When LiGaSSe (P3m1) is calculated with vdW-DF-cx (remark: doubtful: it includes the strain energy of another functional's geometry), the formation energy from the elements is -0.73 eV/atom.
We ran LDA on CdHgTe2 (P4/mmm) (+1.5% uniaxial strain along [001]) and found that its computed bandgap energy is 0.00 eV.
When orthorhombic Ti₂ZrHfO₈ (C222, orthorhombic) (+3% biaxial strain in the (001) plane) is calculated with GGA-PBE, the maximum first-shell bond length around titanium is 2.018 Å and the strain perpendicular to the (001) plane is -3.489 %.
We ran GGA-PBE on rhombohedral In₂Fe₄NbTa (R3̄m, rhombohedral) (+2.4% biaxial strain in the (0001) plane) and found that its energy relative to the unstrained structure is 17.86 meV atom⁻¹ and its avg. in-plane stress (+ = tension) is 8.332 GPa.
We ran MACE-MPA-0 (machine-learned potential) on monoclinic NbTaY₂O₈ (C2, monoclinic) and found that its B0 is 142 GPa.
We ran BLYP on cubic SbRb₃ (remark: doubtful: the gap is so narrow that the bands may be inverted) and found that its conduction-band effective mass is 0.07 mₑ.
We ran GGA-PBE on tetragonal NbLaSe₄ (I4₁/a, tetragonal) (-2% biaxial strain in the (001) plane) and found that its energy relative to the unstrained structure is 5.237 meV atom⁻¹ and its avg. in-plane stress (+ = tension) is -1.400 GPa.
When GaAlO3 (R-3) (+1.6% biaxial strain in the (0001) plane) is calculated with PET-MAD-S 1.6+D3(BJ) (machine-learned potential), the volume per atom is 9.2 Å^3/atom.
We ran r²SCAN on tetragonal ZrHfO₄ (I4₁/a, tetragonal) (+1.5% uniaxial strain along [001]) and found that its average transverse strain is -0.154 %.
When rhombohedral Ti₂Hf₂C₃N (R3̄m, rhombohedral) (-1.5% uniaxial strain along [0001]) is calculated with GGA-PBE, the average DOS within approximately ±0.2 eV of the Fermi level is 0.150 states/eV per atom, the energy relative to the unstrained structure is 3.577 meV atom⁻¹ and the uniaxial tensile stress (negative in compression) is -6.699 GPa.
When monoclinic ZrHfGe₂O₈ (C2/m, monoclinic) is calculated with GGA-PBE, the mean bond length between the Ge site and its 6 nearest neighbours is 1.957 Å.
When alpha-Ti (P6₃/mmc, hexagonal) is calculated with GGA-PBEsol, the unit-cell edge length a is 2.897 Å, the unit-cell edge length c is 4.577 Å, the density ρ is 4.779 g/cm³, the average nearest-neighbor distance is 2.835 Å, the shortest Ti nearest-neighbour distance is 2.835 Å and the maximum first-shell bond length around titanium is 2.897 Å. Experimentally, it has a = 2.95 Å (α, hexagonal) and a density of 4.55 g/cm³ (293 K).